Simulation summary

ScHCl2 adsorbed on Al/Sc-terminated Al3Sc(111) by optB88-vdW//rev-vdW-DF2 (remark: the same calculation in rev-vdW-DF2 missed its lab check) => formation energy (against Sc(s), HCl(g) and H2(g)) -5.43 eV
CCHCHCHC adsorbate on the aluminum-terminated (001) face of θ-CuAl<sub>2</sub> by RPBE//rev-vdW-DF2 (remark: the same calculation in rev-vdW-DF2 missed its lab check) => formation energy (against CH4(g) and H2(g)) 7.15 eV
O_i in a-In-Ga-O (In:Ga = 2:1), at a site where it rests at charge 0 as a peroxide ion, with O bonded to Ga at 2.14 Å, In at 2.24 Å, In at 2.44 Å, and O bonded to Ga at 2.05 Å, In at 2.23 Å, In at 2.40 Å, In at 2.63 Å, Fermi level at the conduction band minimum, against ½O2 by hybrid DFT (HSE06) (remark: a learned potential made the glass; not checked against measurements, and a related check on crystals missed; a single hole may be bound too weakly; one site in one model) => formation energy (charge -1) 0.38 eV
N occupying the oxygen site in underdense a-InGaZnO<sub>4</sub> (ρ = 5.24 g cm⁻³), O site originally coordinated by Ga (1.82 Å) and two In (2.15, 2.19 Å), E<sub>F</sub> at the CBM, referenced to ½N<sub>2</sub> and ½O<sub>2</sub> by DFT (r2SCAN) (remark: a learned potential made the glass; not checked against measurements, and a related check on crystals missed; a single hole may be bound too weakly; one site in one model) => formation energy (charge 0) 4.75 eV
CCHC on the (111) surface of rhodium precovered with 4.0 nitrogen atoms per nm², 1.01 nm² surface supercell by RPBE//rev-vdW-DF2 (remark: the same calculation in rev-vdW-DF2 missed its lab check on clean surfaces) => formation energy (against CH4(g) and H2(g)) 5.39 eV, change in adsorption energy from the clean surface (positive if weaker) 0.49 eV
NbCp2 adsorbed on Si-terminated NbSi2(10-12) by r2SCAN+rVV10//rev-vdW-DF2 (remark: the same calculation in rev-vdW-DF2 missed its lab check) => formation energy (against Nb(s), CH4(g) and H2(g)) 10.56 eV
CHOH adsorbed on Al-terminated γ-TiAl(110) by RPBE//rev-vdW-DF2 (remark: the same calculation in rev-vdW-DF2 missed its lab check; some starts fell apart, so it may be short-lived) => formation energy (against CH4(g), H2O(g) and H2(g)) 2.31 eV
atomic O adsorbed on Mo(110) precovered with 1.1 PhEt per nm², 1.75 nm² cell, PhEt: ethylbenzene by rev-vdW-DF2 (remark: this method missed its lab check on clean surfaces) => formation energy (against H2O(g) and H2(g)) -1.85 eV
N on O's site in amorphous In-Ga oxide (In:Ga = 3:1), at an O site originally bonded to In at 2.13 Å, In at 2.21 Å, In at 2.31 Å, In at 2.64 Å, Fermi level at the conduction band minimum, against ½N2 and ½O2 by DFT (r2SCAN) (remark: a learned potential made the glass; not checked against measurements, and a related check on crystals missed; a single hole may be bound too weakly; one site in one model) => formation energy (charge 0) 4.59 eV
adsorbed MoO(NH)Cl<sub>4</sub> on β-phase Mo<sub>2</sub>N(001) with a mixed Mo–N termination by r2SCAN+rVV10//rev-vdW-DF2 (remark: the same calculation in rev-vdW-DF2 missed its lab check) => formation energy (against Mo(s), HCl(g), NH3(g), H2O(g) and H2(g)) -6.28 eV
CH2CHCO adsorbed on Co(0001) by rev-vdW-DF2 (remark: this method missed its lab check) => formation energy (against CH4(g), H2O(g) and H2(g)) 3.09 eV
self-trapped holes (a peroxide at charge +2) in amorphous In-Ga-Zn oxide (In:Ga:Zn = 3:1:1), on atoms within a few Å of an O site at the top of the valence band, originally bonded to Ga at 1.83 Å, Zn at 2.03 Å, In at 2.10 Å, Fermi level at the conduction band minimum, against the perfect film by DFT (r2SCAN) (remark: a learned potential made the glass; not checked against measurements, and a related check on crystals missed; one site in one model; the holes would rather be in the valence band) => formation energy (charge +2) 2.68 eV
Mo(CH3NCH2)(N(CH3)2)3 adsorbed on Si-terminated Mo5Si3(110) by optB88-vdW//rev-vdW-DF2 (remark: the same calculation in rev-vdW-DF2 missed its lab check) => formation energy (against Mo(s), CH4(g), NH3(g) and H2(g)) 6.48 eV
COH on Cu(111) by r2SCAN+rVV10//rev-vdW-DF2 (remark: the same calculation in rev-vdW-DF2 missed its lab check) => formation energy (against CH4(g), H2O(g) and H2(g)) 2.89 eV
self-trapped holes (a peroxide at charge +2) in amorphous In-Zn oxide (In:Zn = 2:1), on atoms within a few Å of an O site at the top of the valence band, originally bonded to Zn at 1.90 Å, Zn at 2.06 Å, In at 2.19 Å, In at 2.34 Å, Fermi level at the conduction band minimum, against the perfect film by HSE06 (relaxed in HSE06) (remark: a learned potential made the glass; not checked against measurements, and a related check on crystals missed; one site in one model) => formation energy (charge +2) 2.11 eV, formation energy (charge +1) 1.50 eV
an interstitial O2 molecule in amorphous In-Ga-Zn oxide (In:Ga:Zn = 3:2:1), at a site beside a void where it rests at charge 0 as a triplet O2 molecule, with O bonded to no metal, and O bonded to no metal, Fermi level at the conduction band minimum, against O2 gas by hybrid DFT (HSE06) (remark: a learned potential made the glass; not checked against measurements, and a related check on crystals missed; without dispersion; one site in one model; includes a lasting rearrangement of the glass) => formation energy (charge -2) 0.39 eV